1. Ge2Sb2SeTe4 [Cm], (010) surface, 5.9 Å film: GGA-PBEsol conduction band minimum below the vacuum level 3.86 eV
2. ScSb3Se4Te2 [Cm], sheet, 1 layer: r²SCAN (remark: doubtful) conduction band minimum below the vacuum level 4.72 eV
3. Cs$_{2}$In$_{2}$As$_{2}$O(010) [C2/m], t$_{film}$ = 8.7 Å: HSE conduction band minimum below the vacuum level 2.61 eV
4. Hf$_{2}$TiS$_{5}$Se, sheet: GGA-PBEsol conduction band minimum below the vacuum level 5.49 eV
5. LiSnBr$_{3}$ [Cmc2$_{1}$], sheet, 1-layer-thick film: r2SCAN+rVV10 conduction band minimum below the vacuum level 3.49 eV
6. imiterite (Ag$_{2}$HgS$_{2}$) [P2$_{1}$/c], (010) facet, t$_{film}$ = 15.7 Å: HSE12s conduction band minimum below the vacuum level 4.44 eV
7. Si (silicon) [P2$_{1}$/m], (001) facet, hydrogen-terminated film, 15.7 Å thick: revTPSS conduction band minimum below the vacuum level 3.98 eV
8. scheelite-type cesium pertechnetate(100) [I4$_{1}$/a], t$_{film}$ = 9.0 Å: r²SCAN conduction band minimum below the vacuum level 4.18 eV